DFT results

TiHfSrBaO6 (F-43m) by MACE-MPA-0 (machine-learned potential) → heat of formation -3.4 eV per atom